[LDA+SOC] GeSi2Sn (R3m, No. 160), -3.6% biaxial strain in the (0001) plane: density of states within about 0.2 eV of the Fermi energy = 0.171 states/eV per atom, average v_F = 5.167 10⁵ m/s
[PET-OMat-S (machine-learned potential)] NiSi4Zr3 (Pm, No. 6) (remark: without LO-TO splitting): highest phonon wavenumber at q = 0 (without LO–TO splitting) = 405 cm^-1
[PBEsol] STeZn2 (P3m1, No. 156): lattice parameter along the a axis = 4.038 Å, unit-cell edge length c = 6.646 Å, mass per unit volume = 5.139 g/cm³, average nearest-neighbour interatomic distance = 2.402 Å
[PBE] Ge4Si3Sn (Amm2, No. 38), +1.2% biaxial strain in the (010) plane: total energy per atom referenced to zero strain = 3.035 meV per atom, ⟨σ_∥⟩ (tension positive) = 1.705 GPa
[vdW-DF-C09] RuO4 (ruthenium tetroxide) (C2/c, No. 15), at 2 GPa (remark: doubtful): harmonic average of the effective mass of holes over crystal directions = 1.765 mₑ
[LDA] AlCo (Pm-3m, No. 221), on the lattice of SiCo (remark: doubtful): average v_F = 3.261 10⁵ m/s
[PBE] Ce3HfO8 (P4/mmm, No. 123), at 3 GPa: lattice parameter along the a axis = 3.766 Å, unit-cell edge length c = 10.73 Å, mass per unit volume = 7.931 g/cm³, average nearest-neighbour interatomic distance = 2.297 Å, minimum distance from O to its nearest neighbors = 2.248 Å, longest O–neighbour distance in the first coordination sphere = 2.759 Å
[PBEsol] N5Sc3Y2 (C2/m, No. 12), -1.5% biaxial strain in the (001) plane: longest Y–neighbour distance in the first coordination sphere = 2.401 Å, perpendicular strain ε_⊥ along the (001) normal = 0.799 %